Simulation summary

Crystal  Space group  System  Theory  Remark  Maximum zone-center phonon frequency (no LO-TO splitting) [cm^-1]
CoIrGe2  Pmn21  +2% uniaxial strain along [010], other dimensions held  PET-MAD-S 1.6 (machine-learned potential)  without LO-TO splitting  280
Ti4N4At3Br  Fmm2  on the lattice of Hf4N4At3Br  rVV10  without LO-TO splitting  647
Sc2N  R-3m  -  r2SCAN+D3(BJ)  without LO-TO splitting  475
Y2BiO2  I4/mmm  +2.4% biaxial strain in the (100) plane, other dimensions held  DFT-HSE06  without LO-TO splitting  521
LaSc2N  R-3m  -  DFT-PBEsol  without LO-TO splitting  445
CsNaHgTe2  I-4m2  -  vdW-DF-C09  without LO-TO splitting  203
YAl  Pm-3m  -  DFT (LDA)  without LO-TO splitting  241
In4NAs3  P3m1  -  DFT-PBEsol  without LO-TO splitting  487